Simulation summary

| formula | space group | case | functional | remark | result | experimental value |
|---|---|---|---|---|---|---|
| PtTiSe4 | P-3m1 | As dopant on a Se site (next to 3 Ti), substituted fraction x = 1/16 | PET-OMAD-S (machine-learned potential) | doubtful: it includes the strain energy of another functional's geometry | substitution energy 1.31 eV | - |
| B1 lanthanum arsenide | - | (001) slab, 12.2-Å-thick slab | revPBE | - | E_vac − EF 3.44 eV | - |
| PtNi3Al4 | Cmmm | (100) surface, 8.7 Å film | DFT-PBEsol | - | average DOS within approximately ±0.2 eV of the Fermi level 0.518 states/eV per atom | - |
| wurtzite ZnTe | P63mc | (10-10) surface, 7.5 Å film | PW91 | - | VBM depth below vacuum 5.32 eV | ZnTe (F-43m): ionisation energy 5.79 eV |
| ordered Sn0.125Si0.375Ge0.5 | P-43m | - | GFN1-xTB (tight binding) | - | alloy formation enthalpy from the F-43m parent compounds SiGe and SnGe -25.58 meV atom⁻¹ | - |
| Ge2N2O | Imm2 | (110) surface, 8.8 Å film | PBEsol+D3 | - | VBM depth below vacuum 6.79 eV | - |
| ordered W0.5Mo0.5 | Cmmm | (010) slab, 6.7-Å-thick slab | DFT-PBE | - | average nearest-neighbor distance 2.685 angstrom; separation of the film's two opposite outermost atomic planes 4.357 angstrom; shortest interatomic distance 2.662 angstrom | - |
| WC-type molybdenum phosphide | - | (11-20) slab, 8.1-Å-thick slab | RPBE | - | E_vac − EF 4.41 eV | - |